First-principles data

Sn substituting for Ga at the As core of the full 60° dislocation in GaAs (space group F-43m, no. 216) (Burgers vector 1/2⟨110⟩, line along ⟨110⟩, glide plane (111), core structure: glide set, with a 5/7 ring and a single period, one defect per 16.0 Å of line) was studied in r²SCAN, where its nearest-neighbor distance of Sn at the dislocation core, charge state +1 equals 2.63 Å, its Loewdin partial charge of the tin atom at the dislocation core, for overall defect charge +1 equals 0.49 e, its distance r from the core center, most stable site, charge state +1 equals 3.8 Å and its excess Voronoi volume, in the undecorated dislocation core, of the lowest-energy site for defect charge +1 equals 10.9 %.